gaseous SiMe(OEt)2⁺ (singlet, cation of: diethoxo(methyl)silicon) was studied in ωB97X-D3(BJ), where its Si-C distance (center to ligand) equals 1.814 Å, its Si-O distance (center to ligand) equals 1.567 Å, its smallest C-Si-O angle equals 118 degrees, its largest C-Si-O angle equals 119 degrees and its O-Si-O angle equals 124 degrees.
A boron-for-nitrogen substitution (B_N) in orthorhombic tritantalum pentanitride (at the 4c site, 4-fold coordinated by tantalum (mean distance 2.14 Å), boron and nitrogen chemical potentials of -1.73 and -1.02 eV with the elements taken as zero) was studied in r2SCAN with HSE06 band edges (remark: not checked against measurements), where its formation energy with Fermi level at valence band top (charge +5) equals -4.73 eV, its formation energy with Fermi level at valence band top (charge +3) equals -1.25 eV, its formation energy with Fermi level at valence band top (charge +2) equals 0.39 eV, its formation energy with Fermi level at valence band top (charge +1) equals 2.58 eV, its formation energy with Fermi level at valence band top (charge -1) equals 7.37 eV and its formation energy with Fermi level at valence band top (charge -2) equals 8.57 eV.
Within hybrid DFT (HSE06), Al on N's site in a stack of monoclinic HfO2(010) between TiN(001) electrodes (2.4 Å from the electrode's outer plane at interface 1, at a site bonded to 5 Ti, 9.4×10¹³ per cm²) (remark: one site in one model; the defect moves or rebonds away from this site; only its sign was checked against measurements) is found to have a shift of the electron barrier (positive if the effective work function rises) of 0.22 eV.
L12 Pt3Ag ((111) single crystal, transport along [10-1], fully diffuse surface scattering (p = 0)) was studied in r2SCAN + a Boltzmann size-effect model (remark: not checked against measurements; its bulk resistivity comes from a calculation that missed its lab check), where its square-wire resistivity at 295 K (5 nm wide) equals 20.2 μΩ cm, its square-wire resistivity at 295 K (10 nm wide) equals 15.2 μΩ cm and its square-wire resistivity at 295 K (20 nm wide) equals 12.4 μΩ cm.
The initial uptake of trichloro(cyclopentadienyl)hafnium after the inhibitor bis(dimethylamino)dimethylsilane (100 Pa; a layer with a one-molecule gap in each cell wherever it stays) on bare W(110) versus amorphous Si3N4 with surface densities of 4.3 nm⁻² NH2 and 4.3 nm⁻² NH (precursor supplied at 10 Pa) was studied in transition-state theory on rev-vdW-DF2//r2SCAN+rVV10 (no better than guessing on published processes) (remark: this method missed its lab check on sticking probabilities; first steps on ideal surfaces, not a film's selectivity; one patch of a glass that a learned potential made; the slab has a lower form; this approach missed its lab check on selectivity; uptake on W(110) may be too high), where its log10 of the uptake rate on W(110) over that on Si3N4 (150 °C) equals 2.1, its log10 of the uptake rate on W(110) over that on Si3N4 (250 °C) equals 3.0 and its log10 of the uptake rate on W(110) over that on Si3N4 (350 °C) equals 3.7.
CH3CH(CH2)NCH* → CH3CH(CH)NCH* + H* on Al/Co-terminated CoAl(110) was studied in optB88-vdW//rev-vdW-DF2 (remark: not checked against measurements), where its reaction energy (each species adsorbed separately) equals 0.14 eV.
Within a collision-limit estimate on CCSD(T)//PBE0-D3(BJ), the gas-phase reaction ScH3 → ScH2 + H (remark: not checked against measurements) is found to have a log10 of an upper bound on the high-pressure rate constant in s⁻¹ (200 °C) of -17.7, a log10 of an upper bound on the high-pressure rate constant in s⁻¹ (300 °C) of -11.8 and a log10 of an upper bound on the high-pressure rate constant in s⁻¹ (400 °C) of -7.6.
Within rev-vdW-DF2//r2SCAN+rVV10, the reaction GeCl2(g) + Cl* → GeCl3* (insertion in a surface bond) at a surface Si atom on Cl-covered Si(001)-2×1 (2.36 nm² cell) (remark: not checked against measurements) is found to have an activation barrier (from the adsorbed state) of 0.87 eV, a transition-state energy (relative to the separated reactants) of 0.56 eV, a reverse barrier of 0.66 eV and an overall barrier (largest rise from any state to a later one) of 0.87 eV.
Within hybrid DFT (HSE06), N on O's site in amorphous In-Zn oxide (In:Zn = 1:2) (at an O site originally bonded to Zn at 1.88 Å, In at 2.03 Å, In at 2.05 Å, Fermi level at the conduction band minimum, against ½N2 and ½O2) (remark: a learned potential made the glass; not checked against measurements, and a related check on crystals missed; one site in one model) is found to have a formation energy (charge +1) of 5.34 eV and a formation energy (charge -1) of 3.87 eV.
O vacancy near the amorphous HfO2/amorphous In3GaZn2O8 interface (0.1 Å into the amorphous HfO2 from interface 1, total charge +2, reaction: H in the O vacancy + H on a nearby anion → the vacancy + H2) was studied in DFT (r2SCAN) (remark: one path at one site in one model; not checked against measurements), where its forward barrier equals 0.46 eV.
F on O's site in rutile GeO2 (P42/mnm) (charge +1, atom: Ge with 5 O at 1.81 to 1.88 Å and 1 F at 2.02 Å, 2.0 Å from the defect) was studied in PBEsol ΔSCF on r2SCAN geometries (remark: such values missed their lab check), where its core-level Ge 2p binding-energy shift (relative to the perfect crystal) equals 0.69 eV.
Within hybrid DFT (HSE06), a chromium-for-silicon substitution (Cr_Si) in alpha-quartz silicon(IV) oxide (P3221) (charge +1, spin 1/2, about C2 symmetry, nucleus: Cr with 4 O at 1.67 to 1.68 Å, part of the defect and with the most spin) is found to have a net spin on the atom (in its Voronoi cell) of 0.951 electrons, a net s spin on the atom (in its PAW sphere) of 0.018 electrons, a net p spin on the atom (in its PAW sphere) of 0.003 electrons and a net d spin on the atom (in its PAW sphere) of 0.945 electrons.
gaseous SnH(vinyl) (name: hydrido(vinyl)tin) was studied in ωB97M-V without VV10//ωB97X-D3(BJ) (remark: not checked against measurements), where its mean static electronic polarizability equals 10.9 Å³.
Within r2SCAN + T-matrix, interstitial Zn in β-Si3N4 (P63/m) (charge +2) (remark: not checked against measurements; the defect's scattering is probably a little low; a weak resonance can come from the cell's size; this method makes the pure crystal's conductivity far too high; rough, as an atom is too loosely held to be harmonic) is found to have a resonant phonon-scattering frequency of 1.2 THz.
Within CCSD(T)//ωB97X-D3(BJ), dissociative ionization of gas-phase VO2Cl by electron impact to give VOCl⁺ + O + 2e⁻ (remark: not checked against measurements; some of this molecule's thresholds have a large triples correction) is found to have a thermochemical threshold energy at 0 K of 14.47 eV.
An inhibitor layer of butanethiol (bound by BuSH → C4H9S* + ½ H2) on bare Cu(111) (1.48 nm² cell) was studied in optB88-vdW//r2SCAN+rVV10 (remark: r2SCAN+rVV10 missed its lab check on layers' densities and losses), where its reaction energy per added molecule (from 0 to 0.7 per nm²) equals -1.23 eV, its reaction energy per added molecule (from 0.7 to 1.3 per nm²) equals -1.37 eV, its reaction energy per added molecule (from 1.3 to 2 per nm²) equals -1.50 eV, its reaction energy per added molecule (from 2 to 2.7 per nm²) equals -1.45 eV, its reaction energy per added molecule (from 2.7 to 3.4 per nm²) equals -1.45 eV and its reaction energy per added molecule (from 3.4 to 4 per nm²) equals -1.62 eV.
gaseous MgF(OH)⁻ (doublet, anion of: fluoro(hydroxo)magnesium) was studied in ωB97X-D3(BJ), where its Hirshfeld charge on the Mg atom equals -0.01 e, its Hirshfeld charge on the F atom equals -0.50 e, its Hirshfeld charge on the hydroxo ligand equals -0.49 e, its Hirshfeld spin population on the Mg atom equals 0.90, its Hirshfeld spin population on the F atom equals 0.03 and its Hirshfeld spin population on the hydroxo ligand equals 0.07.
Within detailed balance with unit sticking on optB88-vdW//rev-vdW-DF2, Co(CO)4(ads) on Co(0001) (remark: the same calculation in rev-vdW-DF2 missed its lab check on binding energies; a ligand is bound by another atom than usual) is found to have a log10 of the desorption rate constant in s⁻¹ (200 °C) of -16.0, a log10 of the desorption rate constant in s⁻¹ (300 °C) of -9.7 and a log10 of the desorption rate constant in s⁻¹ (400 °C) of -5.3.
Within harmonic transition-state theory on optB88-vdW//rev-vdW-DF2, CH3CH2CH2CH2(ads) → CH3CH2CH2CH(ads) + H(ads) on the Ru(10-15) surface (remark: the same calculation in rev-vdW-DF2 missed its lab check on barriers) is found to have a log10 of the forward rate constant in s⁻¹ (200 °C) of 8.6, a log10 of the forward rate constant in s⁻¹ (300 °C) of 9.4, a log10 of the forward rate constant in s⁻¹ (400 °C) of 9.9 and a log10 of the backward rate constant in s⁻¹ (300 °C, per site at unit coverages) of 7.2.
An O atom (bonded to 1 In and 2 Ga; 2.62 Å from the defect) at interstitial H (charge -1; as a hydroxyl; nearest metals Ga at 2.5 Å, Ga at 2.5 Å, Ga at 2.5 Å, In at 2.5 Å and Ga at 3.1 Å) in amorphous indium-gallium oxide (1:1 In:Ga) was studied in LAK on r2SCAN geometries (remark: such values missed their lab check; a learned potential made the glass; metals trap two of the electrons, and in HSE06 such forms are almost never as stable as charge +1; includes a lasting rearrangement of the glass), where its quadrupole coupling C_Q of ¹⁷O equals 2.97 MHz.
A Ga atom (bonded to 4 O; 3.71 Å from the defect) at an O vacancy holding two H (charge +2; as one H on metal and a hydroxyl; the missing O was bonded to 2 In and 1 Ga; nearest metals Ga at 1.9 Å, In at 2.1 Å, In at 2.2 Å, Ga at 3.2 Å and Ga at 3.2 Å) in In-Ga-Zn oxide (amorphous, 1:3:2 metal atomic ratio) was studied in DFT (r2SCAN) (remark: such values missed their lab check; a learned potential made the glass), where its quadrupole coupling C_Q of ⁷¹Ga equals 15.6 MHz and its field-gradient asymmetry η equals 0.75.
Within PBEsol ΔSCF on r2SCAN+rVV10 geometries, a surface Al atom (bonded to 6 Ru and 3 Al, and to 2 C and Cr of the adsorbate; 0.1 Å below the adsorbate-free surface's top heavy atom; one of 2 alike) beside intact adsorbed Cr(CO)6 on clean RuAl(110) surface (areal coverage of 1.00 per square nanometer) (remark: its lab check passed, but had no case like this; at best metastable, as a reacted form is lower) is found to have a core-level Al 2p3/2 binding-energy shift (relative to the substrate's own line) of 0.68 eV.
Within r2SCAN+rVV10, SiMeCl3 adsorbed on bare α-Al2O3(0001) (coverage 0.73 × 10¹⁴ cm⁻², molecular state) (remark: at best metastable, as a reacted form is lower in r2SCAN+rVV10) is found to have a shortest bond from adsorbate Cl to surface Al of 2.42 Å, a largest change in Si-Cl bond length on adsorption of 0.077 Å, a largest change in Si-C bond length on adsorption of -0.017 Å and a largest change in C-H bond length on adsorption of 0.004 Å.
thermal ALD of rhodium on (111)-oriented rhodium by consecutive exposures to Rh(C2H4)2(acetylacetonate), O2 and CH3OH (doses: 10 Pa for 2 s then 100 Pa for 10 s then 100 Pa for 10 s, with 5 s purges, acac: acetylacetonate) was studied in a mean-field microkinetic model on optB88-vdW//rev-vdW-DF2 (worse than guessing on published processes) (remark: this model missed its lab check; depends on steps whose barriers are unknown; the model has no sink for the precursor's carbon, so any that stays limits growth; no sign that the precursor is stable), where its highest temperature of the ALD window (scanned from 50 to 400 °C) equals 400 °C.